r²SCAN+U gives CaCrO5Si in C2/c an effective density of valence states at 300 K of 6.3e+19 per cm³, a distance to the next valence band of its spin of 0.02 eV and a distance to the valence top of the other spin of 1.19 eV. r²SCAN predicts that Ca2NpO6Rb3 in C2/m has an effective density of valence states at 300 K of 9.1e+20 per cm³, a distance to the next valence band of its spin of 0.50 eV and a distance to the valence top of the other spin of 2.06 eV. r²SCAN+U predicts that CrK2O3 in C2/c has an effective density of valence states at 300 K of 1.2e+21 per cm³, a distance to the next valence band of its spin of 0.16 eV and a distance to the valence top of the other spin of 1.73 eV. r²SCAN+U gives BaF7MgNi in P21/c an effective density of valence states at 300 K of 6.9e+20 per cm³, a distance to the next valence band of its spin of 0.00 eV and a distance to the valence top of the other spin of 0.35 eV. r²SCAN+U predicts that Fe3O12Sr4W in P4/mmm has an effective density of valence states at 300 K of 1.1e+20 per cm³, a distance to the next valence band of its spin of 0.20 eV and a distance to the valence top of the other spin of 0.27 eV. r²SCAN+U predicts that F6MoSn in C2/m has an effective density of valence states at 300 K of 7.6e+19 per cm³, a distance to the next valence band of its spin of 0.32 eV and a distance to the valence top of the other spin of 0.62 eV.